Iron at an interstitial site (Fe_{i}) in alpha-alumina (charge +1, spin 3/2, about Ci symmetry, nucleus: O with 4 Al at 1.88 to 2.04 Å and 1 Fe at 2.08 Å, 2.08 Å from the atom with the most spin, mean of 2 alike) was studied in hybrid DFT (HSE06), where its ¹⁷O isotropic hyperfine coupling constant equals -14.8 MHz, its anisotropic ¹⁷O hyperfine coupling constant b (A∥ = a + 2b) equals -2.75 MHz, its ¹⁷O quadrupole coupling constant equals 1.78 MHz, its ηQ equals 0.47, its local spin population from Voronoi analysis equals 0.038 electrons and its site-projected net spin of s character (PAW sphere) equals 0.005 electrons.

Within r2SCAN-D4/SMD//B3LYP-D4, the aqueous cleavage of the Ge-Ge bond of GeH3-GeH3 (a cluster model of germanium) by HF2⁻ (3 further explicit waters, etchant at 1 mol/L, direct path with no adduct) (remark: this method missed its lab check; no saddle was found, so a constrained structure stands in for it) is found to have a G(TS1) − G(separated reactants) for Ge-F formation and Ge-Ge cleavage at 25 °C of 148.4 kJ mol⁻¹.

Within PBEsol on r2SCAN geometries, Cu_{i} migration in ZrN (zirconium nitride) in Fm-3m (remark: not checked against measurements) is found to have a 3D migration barrier of 0.88 eV, a dissolution energy of Cu at the rate-limiting saddle point (reference: bulk copper) of 8.06 eV, an energy cost of the true interstitial over the most stable form, where it replaces a host atom on its site of 0.00 eV and a migration barrier for purely interstitial diffusion, without occupying a host lattice site of 0.88 eV.

a two-atom system of uncharged Be and Pt in free space (unrestricted formalism, lowest electronic state obtained) was studied in scalar-relativistic r2SCAN, where its ⟨S²⟩(R = 0.45 Å) equals 0.00, its ⟨S²⟩(R = 0.5 Å) equals 0.00, its ⟨S²⟩(R = 0.6 Å) equals 0.00, its ⟨S²⟩(R = 0.7 Å) equals 0.00, its ⟨S²⟩(R = 0.8 Å) equals 0.00 and its ⟨S²⟩(R = 0.9 Å) equals 0.00.

Within r2SCAN on r2SCAN+rVV10 geometries, the 6-cation-layer rutile (P42/mnm) SnO2(101) slab in vacuum (each surface carrying 1 added HCl per 27 Å²) (remark: not checked against measurements; sensitive to the arrangement of H) is found to have a size of the vacuum-level shift from one face to the other of 0.00 eV.

The removal of one surface atom as TiCl4(g) on previously adsorbate-free (110) face of rutile-structure TiO2 in which 2 chlorine atoms take the place of each of 3.5 oxygen atoms per nm² (cell area 1.15 nm²) was studied in RPBE//r2SCAN+rVV10 (remark: not checked against measurements; an upper bound; sensitive to the slab's thickness), where its energy cost of removal at the easiest site found, with any ligands abstracted from the surface equals -0.49 eV.

the aqueous cleavage of the P-O bond of [P(O)(OH)2-OP(O)2(OH)]⁻ by water (3 further explicit waters, in pure water, direct path with no adduct) was studied in ωB97M-V/SMD//B3LYP-D4 (remark: this method missed its lab check; the change with temperature is unreliable), where its largest free energy barrier at 80 °C measured from the reactants or any preceding minimum equals 117.9 kJ mol⁻¹, its log₁₀(k_TST/s⁻¹) per bond (pure H₂O, 80 °C) equals -4.6, its largest free energy barrier at 160 °C measured from the reactants or any preceding minimum equals 122.3 kJ mol⁻¹ and its log₁₀(k_TST/s⁻¹) per bond (pure H₂O, 160 °C) equals -1.8.

Within r2SCAN+rVV10, an unsupported (111) nanosheet comprising 5 cationic layers of orthorhombic Pca21-HfO2 (polar along c, each face carrying 1 H2O per 45 Å² cell, with 1 H⁺ fewer on the positive face and 1 more on the negative face) (remark: not checked against measurements) is found to have a polar displacement at the film center normalized to the bulk value (along the bulk polar direction) of 102 %, an abs. IP polar displacement, cations vs. anions, film center of 0.233 angstrom and an out-of-plane cation displacement relative to the anions at the slab centre (towards the positive face) of 0.180 angstrom.

Within r2SCAN+rVV10, the reaction C4H10N* → C4H8 + NH2* at a full inhibitor layer of butylamine (bound by BuNH2 → C4H10N* + ½ H2; 5.9 per nm²) on bare Mo(110) (1.54 nm² cell) (remark: this method missed its lab check on layers' densities and losses; a lower path may exist) is found to have a reaction barrier of 1.61 eV.

A complex of a magnesium substitutional on silicon and a nitrogen-site vacancy (Mg_{Si}–V_{N}) in beta-silicon nitride (q = +1, N site (3 × Si, 1.73 Å)) was studied in DFT (r2SCAN), where its Bader effective charge of an individual N atom at a distance of 2.2 Å from the defect center equals -2.28 e, its mean QTAIM charge q(N) of 2 atoms 2.3 Å from the centre of the defect equals -2.29 e, its Bader effective charge of an individual N atom at a distance of 2.8 Å from the defect center equals -2.30 e, its mean QTAIM charge q(N) of 2 atoms 2.9 Å from the centre of the defect equals -2.31 e, its mean net Bader charge of 2 silicon atoms located 3.0 Å from the center of the defect (algebraically lower of 2 site types there) equals 2.95 e and its Si Bader charge averaged over 2 atoms of the type with the higher signed value among 2 types 3.0 Å from the defect center equals 3.09 e.

an Ni_3 cluster adsorbed on the α-cristobalite SiO2(101) surface at a coverage of 4.9 single silanols/nm² (unreacted on the surface) was studied in r2SCAN+rVV10 (remark: this method missed its lab check; rests on an intact structure that is metastable against reacting with the surface; the flat form isn't level), where its energy of the heaped or upright form less the flat-lying form equals 0.00 eV.

Within PBE0-D3(BJ), the gas-phase reaction BH2(nPr) → BH + C3H8 (remark: not checked against measurements) is found to have an enthalpy of activation at 298 K (one step) of 383.9 kJ mol⁻¹ and a molar entropy of activation for one step at 298 K and 1 bar of 2 J/(mol K).

A zinc substitutional on silicon (Zn_{Si}) in Si2N2O (disilicon dinitride oxide) in Cmc21 (charge 0, spin 1, about C1 symmetry, nucleus: N with 2 Si at 1.66 to 1.67 Å and 1 Zn at 1.92 Å, 3.03 Å from the atom with the most spin) was studied in hybrid DFT (HSE06), where its ¹⁴N A-tensor eigenvalue of smallest magnitude equals 4.93 MHz, its ¹⁴N principal hyperfine coupling constant (middle by magnitude) equals 5.05 MHz, its A(¹⁴N) principal value (largest in magnitude) equals 9.93 MHz and its core polarisation term of the ¹⁴N isotropic HFCC equals -1.50 MHz.

Within r2SCAN+rVV10//rev-vdW-DF2, solid Ir2(C14H18)(CO)4 (C14H18 has SMILES CC1=C(C)C2=C(C)C(C)=C(C)C2=C1C) (molecular crystal in the P21/c structure, primitive cell of 4 formula units) (remark: the same calculation in rev-vdW-DF2 missed its lab check on differences between like compounds) is found to have an electronic sublimation energy (no vibrational corrections) of 140.6 kJ mol⁻¹ and an approximate solid-to-gas enthalpy change at 298 K (static energy change − 2RT) of 135.6 kJ mol⁻¹.

Within r2SCAN+rVV10//rev-vdW-DF2, P adlayer on the Co(0001) surface (A = 0.85 nm²) (remark: not checked against measurements; its magnetic state may differ from rev-vdW-DF2's) is found to have an E_form per adsorbate (mean, 16.5 nm⁻², reference states PH3(g), H2(g)) of -0.81 eV and an E_form per adsorbate (mean, 18.8 nm⁻², reference states PH3(g), H2(g)) of -0.72 eV.

Within rev-vdW-DF2//r2SCAN+rVV10, the reaction [C4H9S]* + Ru(tmm)(CO)3 → [C4H9S]Ru(tmm)(CO)2* + CO (Ru(tmm)(CO)3 = tricarbonyl(trimethylenemethane)ruthenium) at a full inhibitor layer of butanethiol (bound by BuSH + OH* → C4H9S* + H2O; 3.1 per nm²), less one molecule per cell, on non-crystalline Ta2O5 with 4.7 surface OH groups per square nanometer (supercell area of 1.27 nm²) (remark: not checked against measurements; an unconfirmed saddle; one patch of a glass that a learned potential made; the slab has a lower form) is found to have a ΔETS (vs. separated reactants) of 1.17 eV and a reaction barrier from the adsorbed state of 2.07 eV.

Within DFT (r2SCAN), phosphorus at the coincidence-lattice interface between the (110) face of Mo and the (0001) face of Ru (area per solute 1.05 nm², surface cell ratio 15:16, relative rotation 24.7°, residual Ru strain 3% / 0.9%) (remark: not checked against measurements; an idealized interface, with no sites tried inside the Ru) is found to have a lowest segregation energy, referenced to a substitutional site in bulk Mo (negative values favour segregation) of -1.14 eV.

the transition state of the gas-phase protolysis Co(CH2CHCH2)(CO)3 + HCl → CoCl(CO)3 + CH3CHCH2 (triplet path) was studied in ωB97X-D3(BJ), where its modulus of the imaginary frequency ω‡ equals 356 1/cm, its net Hirshfeld charge on the first reactant moiety equals 0.11 e and its α minus β electron population on the first reactant's atoms equals 1.95.

Within HSE06 on r2SCAN geometries, an O atom (bonded to 1 In and 2 Ga; 3.51 Å from the defect) at an O vacancy holding two H (charge +2; as one H on metal and a hydroxyl; the missing O was bonded to 2 In and 1 Zn; nearest metals In at 2.0 Å, In at 2.3 Å, Zn at 2.7 Å, Ga at 3.4 Å and Ga at 3.6 Å) in amorphous InGaZnO4 (remark: such values missed their lab check; a learned potential made the glass; the structure isn't a minimum in HSE06) is found to have an oxygen-17 quadrupolar coupling C_Q of -3.39 MHz.

the TiC/Al0.67Sc0.33N/TiC stack in short circuit ((0001)-oriented wurtzite film, C-terminated (111) electrodes) (8-cation-layer film, minority cations ordered in zigzag chains, rocksalt TiC electrodes strained to the film lattice, monodomain) was studied in r2SCAN+rVV10 (remark: the same calculation in HSE06 missed its lab check; the electrode is strained by up to 7.1%; an electrode reconstructed; an interface reacted; a band edge is near the Fermi level in r2SCAN+rVV10, so carriers may spill into the film), where its electron Schottky barrier height with polarization pointing away from the interface equals 2.88 eV, its electron Schottky barrier height with polarization pointing toward the interface equals 1.37 eV, its hole SBH at the interface on the tail side of the polarization vector equals 0.01 eV and its p-type SBH (polarization into the interface) equals 1.53 eV.

an adlayer of N(CH3)2 on Si-terminated hexagonal MoSi2(10-11) (1.07 nm² cell) was studied in rev-vdW-DF2 (remark: the surface itself rearranges), where its work function Φ at 3.7 nm⁻² equals 3.25 eV, its layer-averaged Bader charge of the adsorbates at a surface density of 3.7 nm⁻² equals -0.74 e, its work function Φ at 4.7 nm⁻² equals 3.24 eV, its layer-averaged Bader charge of the adsorbates at a surface density of 4.7 nm⁻² equals -0.74 e, its work function Φ at 5.6 nm⁻² equals 3.04 eV and its layer-averaged Bader charge of the adsorbates at a surface density of 5.6 nm⁻² equals -0.74 e.

Adsorbed atomic F on (2×2)-O_fcc/Ir(111) at θ_O = 0.25 (adsorbate coverage of 0.98 per nm²) was studied in r2SCAN on r2SCAN+rVV10 geometries, where its work function of the adsorbate-covered surface equals 6.12 eV.

Within B2GP-PLYP-D3(BJ)//ωB97X-D3(BJ), the gas-phase dissociative ionization e⁻ + Mo(CO)(CNMe) → Mo(CNMe)⁺ + CO + 2 e⁻ (CNMe: methyl isocyanide) (remark: not checked against measurements; a ground state's spin is unsure) is found to have a thermochemical threshold at 0 K of 7.07 eV.

the reaction CHCHCHCC* → CHCHCH* + C2* on Si-terminated PtSi(011) (axes b < a < c) was studied in optB88-vdW//rev-vdW-DF2 (remark: not checked against measurements; the surface itself rearranges), where its surface reaction energy ΔE, each adsorbate in its own cell equals 1.10 eV.